First-principles data

A C atom (in C3HCoNO4; bonded to O and Co; one of 3 alike) of reacted Co(CO)3(NO) (turned into C3HCoNO4 (with H from the slab, on Si)) on dimerized Si(100) (2×1) fully covered by OH/H pairs, one per dimer, with the OH groups in line along one side of the row (adsorption density 0.85 nm⁻²) was studied in r2SCAN+rVV10 (remark: the surface is metastable, as it has a lower form; other products may be lower), where its C–O bond length equals 1.14 Å, its C–Co bond length equals 1.77 Å and its height above the topmost non-hydrogen atom of the adsorbate-free surface equals 2.3 Å.

Within HSE06+D3(BJ)//r2SCAN+rVV10, a lone Bi adatom on the hydroxylated α-Al2O3(0001) surface at a bridging-OH density of 15.3 nm⁻² (prior to any reaction with the substrate) (remark: the same calculation in r2SCAN+rVV10 missed its lab check) is found to have an adatom adsorption energy vs. free atom, sign chosen so that positive means bound of 0.50 eV.

Within r2SCAN+rVV10, the reaction O-H* + SiMeCl3 → O-SiMeCl2* + HCl (first ligand exchange) on hydroxylated m-HfO2(-111) slab carrying 2.3 terminal OH and 2.3 bridging OH groups per square nanometre (periodic cell with a 1.31 nm² cross section) is found to have a Δμ⊥ per cell after the step vs. the surface before it (positive outward, any gas product removed) of -0.07 e Å.

Within r2SCAN, vacancy-mediated migration of magnesium in tetragonal Al3Ru2 (#139) (on the Al sublattice, in a pair with one Al vacancy) is found to have a QTAIM (Bader) net atomic charge of Mg at the saddle point of 1.58 e, a Mg magnetic moment at the saddle point of 0 Bohr magnetons, a saddle-point relaxation volume of -3.1 Å^3, a nearest magnesium-ruthenium distance at the transition state of 2.55 Å and a nearest magnesium-aluminum distance at the transition state of 2.62 Å.

Within DD-PBE0 on HSE06 geometries, an aluminum-on-silicon substitution next to a boron-on-silicon substitution in orthorhombic Si2N2O (#36) (charge -1, spin 1/2, about C1 symmetry, nucleus: O with 2 Si at 1.62 to 1.63 Å, 2.72 Å from the atom with the most spin) is found to have an isotropic hyperfine interaction with the oxygen-17 nucleus of -2.34 MHz, a uniaxial hyperfine constant b of the oxygen-17 nucleus (A∥ = a + 2b) of -3.38 MHz, a nuclear quadrupole coupling constant of ¹⁷O of -5.57 MHz and a spin-up minus spin-down electron count in the atom's Voronoi cell of 0.017 electrons.

An ordered monolayer of the carboxylic acid C12H24O2 (R-COOH → RCOO* + H*, R = undecyl, H* on a surface anion) on pristine (110) surface of rutile SnO2 (3.11 molecules/nm², 2 per cell) was studied in optB88-vdW on rev-vdW-DF2 geometries (remark: this kind of calculation missed its lab check; sensitive to the slab's thickness; such changes were mostly too negative), where its coating-induced vacuum level shift without band bending equals -1.74 eV.

Within PBEsol ΔSCF on r2SCAN+rVV10 geometries, a surface Ru atom (bonded to 9 Ru, and to I of the adsorbate; 1.2 Å below the adsorbate-free surface's top heavy atom) beside intact adsorbed HI on 0.25 ML O(hcp)/Ru(0001)-(2×2) (adsorption density 0.99 nm⁻²) (remark: its lab check passed, but had no case like this; at best metastable, as a reacted form is lower) is found to have a binding energy of the Ru 3d5/2 photoemission line (zero at the Fermi level, calibrated using one measured line) of 279.64 eV and a ruthenium 3d5/2 core-electron binding energy shift (ΔCEBE) from the same level in the substrate of -0.35 eV.

Within LC-ωPBE-D3(BJ)/SMD//B3LYP-D4, Si–Si oxidation by HO2⁻(aq) in silicon modeled as the Si(SiH3)F2-SiH3 cluster (4 additional explicit water molecules, 1 M etchant, stepwise oxidation) (remark: this method missed its lab check; no saddle was found, so a constrained structure stands in for it; in ωB97M-V/SMD it lies below a neighboring minimum, so is no barrier from that side) is found to have an activation free energy from the separated reactants to the first transition state (Si–O bond formation) at 25 °C of 19.8 kJ mol⁻¹.

The band of the O-H stretch of hydrogen-bonded OH bonded to In and Si (one mode per cell) at the reacting site after the step In-O-H* + HfCl4 → In-O-HfCl3* + HCl (earlier: InMe3 binds at O-H and loses Me as CH4, then H2O replaces the grafted group's Me with OH, releasing CH4 (twice)) on OH-terminated α-cristobalite SiO2(101) with 4.9 single Si-OH groups per nm² (lateral cell size 1.6 nm²) was studied in r2SCAN+rVV10 (remark: the product may have lower forms), where its avg. bond length (stretching bonds) equals 0.989 Å, its Cartesian spring constant between the bonded atoms along the internuclear axis equals 36.9 eV/Å² and its H···Cl hydrogen-bond length equals 2.10 Å.

An O atom (bonded to 1 In, 1 Ga and 2 Zn; 3.67 Å from the defect) at interstitial H (charge -1; as a hydroxyl; nearest metals Zn at 2.3 Å, In at 2.5 Å, Zn at 2.6 Å, In at 2.8 Å and In at 2.8 Å) in amorphous phase of In-Ga-Zn-O with 2:1:3 cation stoichiometry was studied in r2SCAN (remark: such values missed their lab check; a learned potential made the glass; it may ionize in a larger cell; metals trap two of the electrons, and in HSE06 such forms are almost never as stable as charge +1; the sign means little, as η is near 1), where its ¹⁷O NMR quadrupolar coupling parameter C_Q equals 3.09 MHz and its EFG asymmetry parameter η equals 0.93.

An iron-on-lanthanum substitution in hexagonal La2O3 (total spin moment of 5 μB in the 0 charge state and 4 μB in the -1 charge state) was studied in r2SCAN (remark: the carrier changes its orbital on the way; one vibration describes it poorly; the host also self-traps holes; such barriers missed their lab check, and real ones can be far lower), where its classical activation energy for hole capture at charge -1, from the CC diagram equals 0.65 eV and its activation barrier for capture of a hole at charge -1, Marcus model equals 0.31 eV.

A carbon-on-oxygen substitution next to a gallium interstitial in beta-Ga2O3 (global-minimum configuration found for each charge state) was studied in DD-r2SCAN (remark: its two charges lie on unlike sites or axes; not checked against measurements), where its transition level (3+/+) above Ev equals 2.63 eV, its d(ET − EV)/dp, +3/+1 level equals 1 meV/GPa and its rate of change with pressure of EC − ET for the (+3/+1) level equals 44 meV/GPa.